Relaxed structures from a DFT study of Al(N(CH3)2)2(iPr-amd) adsorbed on Al-terminated NiAl(100)

They can include metastable forms and reference structures, such as a clean host or a free molecule. Learned potentials proposed many of the starting structures, and made any amorphous part.

A slab (Al73C12H29N4Ni54), relaxed in rev-vdW-DF2 with the first 72 atoms held:
172
Lattice="12.2214 0 0 0 12.2214 0 0 0 30" pbc="T T F"
Al 2.037 0 6
Al 6.111 0 6
Al 10.184 0 6
Al 0 2.037 6
Al 4.074 2.037 6
Al 8.148 2.037 6
Al 2.037 4.074 6
Al 6.111 4.074 6
Al 10.184 4.074 6
Al 0 6.111 6
Al 4.074 6.111 6
Al 8.148 6.111 6
Al 2.037 8.148 6
Al 6.111 8.148 6
Al 10.184 8.148 6
Al 0 10.184 6
Al 4.074 10.184 6
Al 8.148 10.184 6
Ni 0 0 7.44
Ni 4.074 0 7.44
Ni 8.148 0 7.44
Ni 2.037 2.037 7.44
Ni 6.111 2.037 7.44
Ni 10.184 2.037 7.44
Ni 0 4.074 7.44
Ni 4.074 4.074 7.44
Ni 8.148 4.074 7.44
Ni 2.037 6.111 7.44
Ni 6.111 6.111 7.44
Ni 10.184 6.111 7.44
Ni 0 8.148 7.44
Ni 4.074 8.148 7.44
Ni 8.148 8.148 7.44
Ni 2.037 10.184 7.44
Ni 6.111 10.184 7.44
Ni 10.184 10.184 7.44
Al 2.037 0 8.881
Al 6.111 0 8.881
Al 10.184 0 8.881
Al 0 2.037 8.881
Al 4.074 2.037 8.881
Al 8.148 2.037 8.881
Al 2.037 4.074 8.881
Al 6.111 4.074 8.881
Al 10.184 4.074 8.881
Al 0 6.111 8.881
Al 4.074 6.111 8.881
Al 8.148 6.111 8.881
Al 2.037 8.148 8.881
Al 6.111 8.148 8.881
Al 10.184 8.148 8.881
Al 0 10.184 8.881
Al 4.074 10.184 8.881
Al 8.148 10.184 8.881
Ni 0 0 10.321
Ni 4.074 0 10.321
Ni 8.148 0 10.321
Ni 2.037 2.037 10.321
Ni 6.111 2.037 10.321
Ni 10.184 2.037 10.321
Ni 0 4.074 10.321
Ni 4.074 4.074 10.321
Ni 8.148 4.074 10.321
Ni 2.037 6.111 10.321
Ni 6.111 6.111 10.321
Ni 10.184 6.111 10.321
Ni 0 8.148 10.321
Ni 4.074 8.148 10.321
Ni 8.148 8.148 10.321
Ni 2.037 10.184 10.321
Ni 6.111 10.184 10.321
Ni 10.184 10.184 10.321
Al 2.037 0.015 11.817
Al 6.098 0.014 11.783
Al 10.198 0.014 11.783
Al 4.076 2.046 11.805
Al 8.148 2.027 11.797
Al 12.219 2.047 11.805
Al 2.037 4.073 11.786
Al 6.092 4.053 11.785
Al 10.204 4.053 11.785
Al 4.083 6.089 11.775
Al 8.147 6.123 11.764
Al 12.213 6.09 11.774
Al 6.119 8.133 11.755
Al 10.176 8.134 11.756
Al 2.037 8.172 11.757
Al 0.001 10.204 11.772
Al 4.073 10.204 11.772
Al 8.149 10.174 11.766
Ni 8.149 4.086 13.111
Ni 6.122 6.128 13.234
Ni 10.172 6.127 13.228
Ni 2.036 6.176 13.155
Ni 4.092 8.15 13.21
Ni 12.202 8.15 13.213
Ni 6.123 10.128 13.175
Ni 10.174 10.127 13.18
Ni 2.038 10.193 13.233
Ni 8.148 12.216 13.205
Ni 0.011 0.063 13.302
Ni 4.063 0.061 13.305
Ni 2.037 2.047 13.295
Ni 8.147 8.127 13.294
Ni 6.041 2.02 13.428
Ni 10.253 2.021 13.426
Ni 4.118 4.024 13.352
Ni 12.179 4.026 13.353
Al 2.038 4.173 14.541
Al 8.148 2.056 14.627
Al 6.199 4.117 14.625
Al 10.098 4.118 14.626
Al 0.015 6.133 14.606
Al 4.056 6.132 14.607
Al 6.096 8.148 14.64
Al 10.197 8.144 14.639
Al 2.037 8.156 14.619
Al 4.092 10.184 14.597
Al 8.147 10.177 14.642
Al 12.206 10.187 14.596
Al 6.14 12.12 14.579
Al 10.156 12.122 14.58
Al 8.148 6.072 14.656
Al 0.095 2.026 14.822
Al 3.977 2.025 14.823
Al 2.036 12.142 14.755
N 0.266 1.997 16.838
N 3.815 1.993 16.841
H 2.166 10.226 17.02
H 4.737 0.079 17.056
H 11.562 0.087 17.06
H 0.857 4.038 17.078
H 3.226 4.032 17.102
Al 2.038 1.094 17.186
H 4.978 3.755 17.201
H 11.329 3.758 17.219
H 5.846 1.472 17.274
H 10.46 1.481 17.297
C 4.824 1.098 17.468
C 11.483 1.104 17.477
C 0.102 3.333 17.459
C 3.991 3.328 17.462
H 12.161 10.1 18.077
C 2.107 10.315 18.123
H 0.827 8.565 18.17
H 3.426 8.604 18.243
N 2.074 11.759 18.336
H 4.269 10.161 18.372
C 0.811 9.605 18.531
H 4.669 1.05 18.561
H 11.655 1.051 18.567
H 0.191 3.262 18.551
H 3.929 3.253 18.557
C 3.358 9.617 18.668
N 2.045 1.526 19.265
C 2.104 0.214 19.494
H 0.662 9.58 19.622
H 2.082 3.515 19.721
H 3.35 9.521 19.764
C 2.061 2.572 20.293
H 12.104 2.618 20.527
H 4.233 2.509 20.572
H 1.758 10.79 20.84
C 2.243 11.771 20.837
H 3.311 11.615 21.056
C 0.786 2.628 21.153
C 3.318 2.581 21.178
H 1.818 0.155 21.642
H 0.777 3.553 21.748
H 3.365 3.519 21.75
H 0.714 1.785 21.854
H 3.326 1.753 21.9

A slab (Al73C12H29N4Ni54), relaxed in rev-vdW-DF2 with the first 72 atoms held:
172
Lattice="12.2214 0 0 0 12.2214 0 0 0 30" pbc="T T F"
Al 2.037 0 6
Al 6.111 0 6
Al 10.184 0 6
Al 0 2.037 6
Al 4.074 2.037 6
Al 8.148 2.037 6
Al 2.037 4.074 6
Al 6.111 4.074 6
Al 10.184 4.074 6
Al 0 6.111 6
Al 4.074 6.111 6
Al 8.148 6.111 6
Al 2.037 8.148 6
Al 6.111 8.148 6
Al 10.184 8.148 6
Al 0 10.184 6
Al 4.074 10.184 6
Al 8.148 10.184 6
Ni 0 0 7.44
Ni 4.074 0 7.44
Ni 8.148 0 7.44
Ni 2.037 2.037 7.44
Ni 6.111 2.037 7.44
Ni 10.184 2.037 7.44
Ni 0 4.074 7.44
Ni 4.074 4.074 7.44
Ni 8.148 4.074 7.44
Ni 2.037 6.111 7.44
Ni 6.111 6.111 7.44
Ni 10.184 6.111 7.44
Ni 0 8.148 7.44
Ni 4.074 8.148 7.44
Ni 8.148 8.148 7.44
Ni 2.037 10.184 7.44
Ni 6.111 10.184 7.44
Ni 10.184 10.184 7.44
Al 2.037 0 8.881
Al 6.111 0 8.881
Al 10.184 0 8.881
Al 0 2.037 8.881
Al 4.074 2.037 8.881
Al 8.148 2.037 8.881
Al 2.037 4.074 8.881
Al 6.111 4.074 8.881
Al 10.184 4.074 8.881
Al 0 6.111 8.881
Al 4.074 6.111 8.881
Al 8.148 6.111 8.881
Al 2.037 8.148 8.881
Al 6.111 8.148 8.881
Al 10.184 8.148 8.881
Al 0 10.184 8.881
Al 4.074 10.184 8.881
Al 8.148 10.184 8.881
Ni 0 0 10.321
Ni 4.074 0 10.321
Ni 8.148 0 10.321
Ni 2.037 2.037 10.321
Ni 6.111 2.037 10.321
Ni 10.184 2.037 10.321
Ni 0 4.074 10.321
Ni 4.074 4.074 10.321
Ni 8.148 4.074 10.321
Ni 2.037 6.111 10.321
Ni 6.111 6.111 10.321
Ni 10.184 6.111 10.321
Ni 0 8.148 10.321
Ni 4.074 8.148 10.321
Ni 8.148 8.148 10.321
Ni 2.037 10.184 10.321
Ni 6.111 10.184 10.321
Ni 10.184 10.184 10.321
Al 2.017 0.045 11.791
Al 10.197 0.017 11.792
Al 8.164 2.029 11.774
Al 0.008 2.052 11.841
Al 4.027 2.055 11.79
Al 2.023 4.064 11.841
Al 6.077 4.071 11.773
Al 10.213 4.054 11.804
Al 0.023 6.084 11.801
Al 4.064 6.096 11.792
Al 8.161 6.116 11.751
Al 2.044 8.129 11.775
Al 10.18 8.137 11.75
Al 6.112 8.156 11.768
Al 0.003 10.22 11.772
Al 4.084 10.164 11.753
Al 8.137 10.183 11.767
Al 6.128 12.21 11.753
Ni 4.12 12.171 13.109
Ni 6.096 2.025 13.189
Ni 8.124 4.075 13.177
Ni 6.164 6.122 13.165
Ni 10.196 6.109 13.177
Ni 4.088 8.175 13.232
Ni 8.135 8.159 13.242
Ni 12.219 8.176 13.183
Ni 10.17 10.143 13.153
Ni 2.046 10.193 13.192
Ni 8.116 12.206 13.232
Ni 6.119 10.173 13.287
Ni 0.019 0.056 13.379
Ni 10.184 2.037 13.358
Ni 4.021 4.048 13.381
Ni 0.024 4.051 13.435
Ni 2.052 6.103 13.351
Ni 1.927 2.142 13.547
Al 6.09 -0.001 14.649
Al 4.1 1.931 14.569
Al 8.097 2.046 14.61
Al 6.128 4.086 14.614
Al 8.162 6.107 14.616
Al 4.176 6.161 14.59
Al 12.172 6.178 14.641
Al 10.186 8.149 14.611
Al 2.029 8.191 14.612
Al 4.072 10.2 14.65
Al 12.203 10.174 14.615
Al 10.129 12.125 14.59
Al 2.136 12.19 14.57
Al 10.118 4.141 14.658
Al 6.122 8.123 14.654
Al 8.173 10.173 14.655
Al 12.101 2.021 14.856
Al 2.058 4.186 14.858
N 12.025 1.974 16.925
N 2.116 4.249 16.933
H 10.546 6.072 16.936
H 1.658 0.912 17.09
H 3.126 2.367 17.146
H 9.973 2.562 17.088
H 4.19 3.793 17.092
H 1.586 6.317 17.092
H 10.253 0.804 17.188
H 3.333 5.985 17.207
H 0.201 12.116 17.161
C 0.628 0.863 17.474
C 10.653 1.792 17.482
C 3.225 3.413 17.47
C 2.331 5.615 17.492
Al 0.388 3.689 17.557
C 10.542 6.067 18.044
H 8.434 6.534 17.989
H 10.404 8.219 18.006
H 8.777 4.797 18.089
H 12.067 7.622 18.119
N 11.461 4.972 18.381
C 9.095 5.785 18.454
C 11.04 7.45 18.472
H 0.652 0.897 18.574
H 10.673 1.846 18.585
H 3.239 3.454 18.569
H 2.269 5.592 18.596
H 8.934 5.825 19.543
N 0.472 3.55 19.552
C 11.811 4.564 19.607
H 11.013 7.605 19.561
H 2.355 1.555 19.849
H 12.081 0.926 20.476
H 3.025 3.037 20.578
C 2.263 2.254 20.693
H 10.599 5.957 20.724
C 0.861 2.851 20.783
C 11.324 5.161 20.895
C 12.061 1.772 21.178
H 11.036 2.168 21.193
H 10.861 4.393 21.53
H 12.176 5.579 21.454
H 2.488 1.699 21.615
H 0.888 3.592 21.602
H 0.07 1.38 22.181

A slab (Al73C12H29N4Ni54), relaxed in rev-vdW-DF2 with the first 72 atoms held:
172
Lattice="12.2214 0 0 0 12.2214 0 0 0 30" pbc="T T F"
Al 2.037 0 6
Al 6.111 0 6
Al 10.184 0 6
Al 0 2.037 6
Al 4.074 2.037 6
Al 8.148 2.037 6
Al 2.037 4.074 6
Al 6.111 4.074 6
Al 10.184 4.074 6
Al 0 6.111 6
Al 4.074 6.111 6
Al 8.148 6.111 6
Al 2.037 8.148 6
Al 6.111 8.148 6
Al 10.184 8.148 6
Al 0 10.184 6
Al 4.074 10.184 6
Al 8.148 10.184 6
Ni 0 0 7.44
Ni 4.074 0 7.44
Ni 8.148 0 7.44
Ni 2.037 2.037 7.44
Ni 6.111 2.037 7.44
Ni 10.184 2.037 7.44
Ni 0 4.074 7.44
Ni 4.074 4.074 7.44
Ni 8.148 4.074 7.44
Ni 2.037 6.111 7.44
Ni 6.111 6.111 7.44
Ni 10.184 6.111 7.44
Ni 0 8.148 7.44
Ni 4.074 8.148 7.44
Ni 8.148 8.148 7.44
Ni 2.037 10.184 7.44
Ni 6.111 10.184 7.44
Ni 10.184 10.184 7.44
Al 2.037 0 8.881
Al 6.111 0 8.881
Al 10.184 0 8.881
Al 0 2.037 8.881
Al 4.074 2.037 8.881
Al 8.148 2.037 8.881
Al 2.037 4.074 8.881
Al 6.111 4.074 8.881
Al 10.184 4.074 8.881
Al 0 6.111 8.881
Al 4.074 6.111 8.881
Al 8.148 6.111 8.881
Al 2.037 8.148 8.881
Al 6.111 8.148 8.881
Al 10.184 8.148 8.881
Al 0 10.184 8.881
Al 4.074 10.184 8.881
Al 8.148 10.184 8.881
Ni 0 0 10.321
Ni 4.074 0 10.321
Ni 8.148 0 10.321
Ni 2.037 2.037 10.321
Ni 6.111 2.037 10.321
Ni 10.184 2.037 10.321
Ni 0 4.074 10.321
Ni 4.074 4.074 10.321
Ni 8.148 4.074 10.321
Ni 2.037 6.111 10.321
Ni 6.111 6.111 10.321
Ni 10.184 6.111 10.321
Ni 0 8.148 10.321
Ni 4.074 8.148 10.321
Ni 8.148 8.148 10.321
Ni 2.037 10.184 10.321
Ni 6.111 10.184 10.321
Ni 10.184 10.184 10.321
Al 6.123 -0.001 11.763
Al 10.175 0.001 11.766
Al 0.013 2.047 11.782
Al 8.134 2.029 11.755
Al 4.053 2.055 11.784
Al 2.047 4.07 11.803
Al 6.09 4.066 11.774
Al 10.204 4.074 11.772
Al 0.015 6.111 11.816
Al 4.073 6.111 11.785
Al 8.172 6.111 11.758
Al 10.204 8.147 11.771
Al 2.047 8.15 11.806
Al 6.089 8.156 11.775
Al 0.015 10.171 11.784
Al 4.052 10.165 11.786
Al 8.132 10.193 11.755
Al 2.026 12.219 11.798
Ni 4.086 0 13.113
Ni 6.127 2.024 13.228
Ni 10.127 2.027 13.181
Ni 8.15 4.055 13.211
Ni 6.177 6.11 13.16
Ni 10.192 6.111 13.233
Ni 8.149 8.166 13.212
Ni 6.126 10.196 13.232
Ni 10.127 10.198 13.174
Ni 12.216 12.219 13.209
Ni 8.127 0.001 13.293
Ni 4.026 4.031 13.35
Ni 0.06 4.081 13.296
Ni 2.046 6.109 13.292
Ni 0.063 8.134 13.305
Ni 2.02 2.101 13.422
Ni 4.024 8.193 13.354
Ni 2.019 10.111 13.435
Al 4.171 6.111 14.537
Al 2.056 -0.001 14.628
Al 10.176 -0.001 14.641
Al 4.117 1.951 14.623
Al 12.123 2.009 14.58
Al 8.144 2.051 14.639
Al 6.133 4.087 14.604
Al 10.185 4.057 14.598
Al 8.158 6.11 14.621
Al 6.132 8.132 14.607
Al 10.184 8.167 14.589
Al 8.146 10.172 14.638
Al 12.119 10.21 14.583
Al 4.118 10.271 14.628
Al 6.072 0.001 14.656
Al 12.139 6.104 14.748
Al 2.024 4.164 14.815
Al 2.026 8.046 14.827
N 1.998 4.342 16.832
N 1.992 7.867 16.85
H 4.049 4.909 17.024
H 10.321 6.278 17
H 0.087 3.42 17.071
H 4.028 7.27 17.126
H 0.085 8.804 17.068
H 3.743 3.17 17.233
Al 1.082 6.101 17.152
H 3.756 9.027 17.2
H 1.481 2.314 17.285
H 1.486 9.898 17.292
C 3.338 4.179 17.441
C 1.108 3.336 17.476
C 3.325 8.043 17.471
C 1.103 8.88 17.482
H 10.08 4.105 18.129
C 10.381 6.261 18.107
H 8.579 5.055 18.155
H 8.707 7.632 18.151
H 10.286 8.438 18.217
N 11.822 6.177 18.358
H 3.278 4.317 18.527
C 9.609 5.01 18.543
H 1.07 3.502 18.567
C 9.721 7.564 18.575
H 3.234 7.987 18.563
H 1.054 8.717 18.573
N 1.546 6.036 19.429
C 0.227 6.134 19.547
H 9.554 4.898 19.636
H 4.278 5.937 19.63
H 9.632 7.639 19.668
H 2.977 3.756 20.425
H 3.798 7.463 20.413
C 3.774 6.369 20.507
C 2.344 5.847 20.65
H 10.649 6.246 20.751
C 11.732 6.221 20.872
H 1.36 3.938 21.133
C 2.369 4.374 21.102
H 4.357 6.1 21.4
H 12.039 7.138 21.4
H 11.99 5.372 21.519
H 1.884 6.427 21.472
H 2.807 4.293 22.109

A slab (Al73C12H29N4Ni54), relaxed in rev-vdW-DF2 with the first 72 atoms held:
172
Lattice="12.2214 0 0 0 12.2214 0 0 0 30" pbc="T T F"
Al 2.037 0 6
Al 6.111 0 6
Al 10.184 0 6
Al 0 2.037 6
Al 4.074 2.037 6
Al 8.148 2.037 6
Al 2.037 4.074 6
Al 6.111 4.074 6
Al 10.184 4.074 6
Al 0 6.111 6
Al 4.074 6.111 6
Al 8.148 6.111 6
Al 2.037 8.148 6
Al 6.111 8.148 6
Al 10.184 8.148 6
Al 0 10.184 6
Al 4.074 10.184 6
Al 8.148 10.184 6
Ni 0 0 7.44
Ni 4.074 0 7.44
Ni 8.148 0 7.44
Ni 2.037 2.037 7.44
Ni 6.111 2.037 7.44
Ni 10.184 2.037 7.44
Ni 0 4.074 7.44
Ni 4.074 4.074 7.44
Ni 8.148 4.074 7.44
Ni 2.037 6.111 7.44
Ni 6.111 6.111 7.44
Ni 10.184 6.111 7.44
Ni 0 8.148 7.44
Ni 4.074 8.148 7.44
Ni 8.148 8.148 7.44
Ni 2.037 10.184 7.44
Ni 6.111 10.184 7.44
Ni 10.184 10.184 7.44
Al 2.037 0 8.881
Al 6.111 0 8.881
Al 10.184 0 8.881
Al 0 2.037 8.881
Al 4.074 2.037 8.881
Al 8.148 2.037 8.881
Al 2.037 4.074 8.881
Al 6.111 4.074 8.881
Al 10.184 4.074 8.881
Al 0 6.111 8.881
Al 4.074 6.111 8.881
Al 8.148 6.111 8.881
Al 2.037 8.148 8.881
Al 6.111 8.148 8.881
Al 10.184 8.148 8.881
Al 0 10.184 8.881
Al 4.074 10.184 8.881
Al 8.148 10.184 8.881
Ni 0 0 10.321
Ni 4.074 0 10.321
Ni 8.148 0 10.321
Ni 2.037 2.037 10.321
Ni 6.111 2.037 10.321
Ni 10.184 2.037 10.321
Ni 0 4.074 10.321
Ni 4.074 4.074 10.321
Ni 8.148 4.074 10.321
Ni 2.037 6.111 10.321
Ni 6.111 6.111 10.321
Ni 10.184 6.111 10.321
Ni 0 8.148 10.321
Ni 4.074 8.148 10.321
Ni 8.148 8.148 10.321
Ni 2.037 10.184 10.321
Ni 6.111 10.184 10.321
Ni 10.184 10.184 10.321
Al 8.148 10.19 11.741
Al 6.129 12.214 11.743
Al 10.165 12.214 11.743
Al 8.148 2.033 11.761
Al 4.078 2.066 11.758
Al 12.218 2.066 11.758
Al 2.037 4.103 11.792
Al 6.098 4.093 11.77
Al 10.197 4.093 11.77
Al 0.002 6.126 11.822
Al 4.072 6.127 11.822
Al 8.147 6.106 11.803
Al 2.037 8.149 11.832
Al 6.073 8.121 11.809
Al 10.221 8.121 11.808
Al 0.003 10.146 11.759
Al 4.071 10.147 11.76
Al 2.037 12.215 11.761
Ni 4.104 0.009 13.129
Ni 12.191 0.009 13.126
Ni 8.147 8.175 13.14
Ni 6.138 1.978 13.184
Ni 10.158 1.979 13.185
Ni 2.038 2.051 13.201
Ni 8.147 4.064 13.231
Ni 6.171 10.211 13.19
Ni 10.124 10.211 13.191
Ni 0.032 4.123 13.33
Ni 4.041 4.125 13.33
Ni 2.036 6.137 13.345
Ni 2.038 10.199 13.323
Ni 8.148 12.199 13.274
Ni 6.024 6.103 13.43
Ni 10.269 6.102 13.428
Ni 0.024 8.06 13.475
Ni 4.046 8.062 13.477
Al 6.122 3.984 14.521
Al 10.172 3.985 14.521
Al 4.15 10.247 14.482
Al 12.147 10.247 14.479
Al 2.036 0.051 14.596
Al 4.092 1.982 14.562
Al 8.148 2.014 14.644
Al 12.205 1.98 14.561
Al 8.147 6.141 14.613
Al 6.173 8.194 14.646
Al 10.121 8.193 14.645
Al 6.099 0.006 14.652
Al 10.196 0.006 14.652
Al 2.037 3.995 14.668
Al 8.147 10.158 14.677
Al 2.034 8.252 14.777
Al 0.112 6.039 14.884
Al 3.959 6.042 14.885
C 2.038 4.636 16.623
N 0.796 5.605 16.83
N 3.275 5.612 16.83
N 2.027 8.59 16.842
H 0.849 10.372 16.825
H 3.184 10.385 16.832
H 10.219 4.445 16.851
H 6.083 4.482 16.852
H 12.128 8.847 16.91
H 4.144 8.872 16.919
H 4.82 3.231 17.071
H 11.497 3.21 17.069
H 1.176 2.798 17.348
C 0.82 9.351 17.258
C 3.224 9.364 17.264
H 2.92 2.811 17.353
H 5.639 6.888 17.362
H 10.637 6.857 17.353
C 5.286 4.112 17.529
C 11.021 4.086 17.528
C 2.043 3.439 17.562
Al 2.032 6.851 17.643
C 4.312 5.237 17.878
C 11.982 5.221 17.876
C 5.13 6.475 18.25
C 11.149 6.451 18.243
H 0.755 9.472 18.35
H 10.508 3.75 18.444
H 5.804 3.782 18.444
H 3.283 9.484 18.357
H 2.038 3.651 18.643
H 11.761 7.241 18.703
H 4.509 7.257 18.71
H 0.307 4.909 18.779
H 3.767 4.915 18.779
H 5.911 6.2 18.975
H 10.37 6.169 18.967
N 2.028 6.984 19.474
H 2.014 9.111 19.693
H 2.039 4.894 19.904
C 2.023 8.192 20.284
C 2.036 5.868 20.405
H 2.916 8.239 20.944
H 1.136 8.225 20.951
H 1.147 5.89 21.072
H 2.928 5.898 21.067

A slab (Al73C12H29N4Ni54), relaxed in rev-vdW-DF2 with the first 72 atoms held:
172
Lattice="12.2214 0 0 0 12.2214 0 0 0 30" pbc="T T F"
Al 2.037 0 6
Al 6.111 0 6
Al 10.184 0 6
Al 0 2.037 6
Al 4.074 2.037 6
Al 8.148 2.037 6
Al 2.037 4.074 6
Al 6.111 4.074 6
Al 10.184 4.074 6
Al 0 6.111 6
Al 4.074 6.111 6
Al 8.148 6.111 6
Al 2.037 8.148 6
Al 6.111 8.148 6
Al 10.184 8.148 6
Al 0 10.184 6
Al 4.074 10.184 6
Al 8.148 10.184 6
Ni 0 0 7.44
Ni 4.074 0 7.44
Ni 8.148 0 7.44
Ni 2.037 2.037 7.44
Ni 6.111 2.037 7.44
Ni 10.184 2.037 7.44
Ni 0 4.074 7.44
Ni 4.074 4.074 7.44
Ni 8.148 4.074 7.44
Ni 2.037 6.111 7.44
Ni 6.111 6.111 7.44
Ni 10.184 6.111 7.44
Ni 0 8.148 7.44
Ni 4.074 8.148 7.44
Ni 8.148 8.148 7.44
Ni 2.037 10.184 7.44
Ni 6.111 10.184 7.44
Ni 10.184 10.184 7.44
Al 2.037 0 8.881
Al 6.111 0 8.881
Al 10.184 0 8.881
Al 0 2.037 8.881
Al 4.074 2.037 8.881
Al 8.148 2.037 8.881
Al 2.037 4.074 8.881
Al 6.111 4.074 8.881
Al 10.184 4.074 8.881
Al 0 6.111 8.881
Al 4.074 6.111 8.881
Al 8.148 6.111 8.881
Al 2.037 8.148 8.881
Al 6.111 8.148 8.881
Al 10.184 8.148 8.881
Al 0 10.184 8.881
Al 4.074 10.184 8.881
Al 8.148 10.184 8.881
Ni 0 0 10.321
Ni 4.074 0 10.321
Ni 8.148 0 10.321
Ni 2.037 2.037 10.321
Ni 6.111 2.037 10.321
Ni 10.184 2.037 10.321
Ni 0 4.074 10.321
Ni 4.074 4.074 10.321
Ni 8.148 4.074 10.321
Ni 2.037 6.111 10.321
Ni 6.111 6.111 10.321
Ni 10.184 6.111 10.321
Ni 0 8.148 10.321
Ni 4.074 8.148 10.321
Ni 8.148 8.148 10.321
Ni 2.037 10.184 10.321
Ni 6.111 10.184 10.321
Ni 10.184 10.184 10.321
Al 6.099 4.073 11.737
Al 8.14 6.119 11.742
Al 2.084 0 11.772
Al 0.004 2.044 11.753
Al 4.066 2.015 11.787
Al 8.147 2.026 11.772
Al 2.022 4.064 11.786
Al 10.184 4.072 11.755
Al 4.071 6.126 11.764
Al 12.218 6.098 11.778
Al 2.04 8.149 11.809
Al 6.09 8.163 11.764
Al 10.188 8.168 11.757
Al -0.001 10.15 11.761
Al 4.088 10.195 11.8
Al 8.148 10.215 11.817
Al 6.12 12.215 11.806
Al 10.178 12.214 11.764
Ni 0.036 12.175 13.058
Ni 10.194 2.04 13.218
Ni 6.108 2.085 13.206
Ni 4.079 4.085 13.184
Ni 8.105 4.113 13.172
Ni 2.045 6.096 13.23
Ni 6.115 6.076 13.202
Ni 10.151 6.102 13.199
Ni 8.132 8.142 13.157
Ni 2.014 2.006 13.288
Ni 12.183 4.033 13.304
Ni 4.058 8.178 13.306
Ni 12.213 8.154 13.271
Ni 2.047 10.198 13.254
Ni 8.285 0.038 13.368
Ni 6.061 10.182 13.358
Ni 10.239 10.24 13.398
Ni 4.065 12.195 13.413
Al 10.129 8.117 14.521
Al 6.188 0.065 14.576
Al 0.001 1.983 14.592
Al 4.071 2.079 14.627
Al 8.15 2.115 14.604
Al 2.052 4.072 14.637
Al 6.094 4.081 14.636
Al 10.116 4.095 14.583
Al 4.076 6.093 14.601
Al 8.133 6.118 14.63
Al 12.203 6.084 14.597
Al 6.148 8.087 14.551
Al 8.149 10.168 14.648
Al 1.925 0.008 14.676
Al 10.393 0.066 14.668
Al 2.005 8.066 14.737
Al 0.076 10.164 14.688
Al 4.023 10.164 14.756
N 11.657 0.818 16.139
H 10.283 2.288 16.418
H 11.209 8.406 16.539
C 0.68 12.177 16.473
N 0.381 10.686 16.639
N 3.931 10.123 16.756
Al 1.998 9.44 16.935
H 4.041 0.029 16.961
H 4.316 8.024 16.987
H 5.773 9.073 17.026
C 10.874 1.674 17.133
H 10.582 10.898 17.181
H 5.574 11.394 17.234
C 4.71 8.992 17.332
H 9.188 0.296 17.366
H 1.96 1.467 17.388
H 0.278 3.132 17.392
C 4.478 11.343 17.394
C 11.101 8.854 17.545
C 11.453 10.344 17.573
C 1.45 0.527 17.66
H 1.539 6.759 17.781
C 11.643 2.721 17.949
H 10.058 8.709 17.864
C 9.793 0.993 17.971
H 2.22 12.034 17.972
H 10.959 3.561 18.153
H 11.759 8.274 18.206
H 9.105 1.775 18.332
H 4.673 9.01 18.432
H 0.84 0.73 18.546
H 4.304 11.333 18.484
N 2.009 8.651 18.591
C 1.87 7.215 18.729
H 10.177 0.461 18.847
H 12.003 2.35 18.918
H 2.83 6.726 19.011
C 11.649 10.699 19.052
H 11.861 11.753 19.24
H 1.132 6.942 19.514
H 0.236 10.095 19.474
H 10.722 10.445 19.592
H 2.572 10.341 19.734
C 2.462 9.248 19.827
H 3.443 8.841 20.163
H 1.755 9.063 20.665
